## O vacancy in the vicinity of the a-InGaZnO4/a-SiO2 interface, depth in a-InGaZnO4 = 3.1 Å, relative to interface 2
HSE06 results
remark: one site in one model; shallow levels aren't counted; a lower structure may be missing
stable defect charge at EF − EV = 0, with EV that of a-InGaZnO4: 2 e
q(EF = E_CBM), a-InGaZnO4: 0.00 e

## V_O with 2 added H near the a-Al2O3/a-InGaZnO4 interface, depth in a-InGaZnO4 = 1.6 Å, relative to interface 2
HSE06 results
remark: one site in one model; shallow levels aren't counted; the passivant doesn't stay bonded at the defect; a nearby site is lower; a lower state of another sort isn't counted; includes a wider rearrangement of the stack
stable defect charge at EF − EV = 0, with EV that of a-InGaZnO4: 4 e
q(EF = E_CBM), a-InGaZnO4: 2 e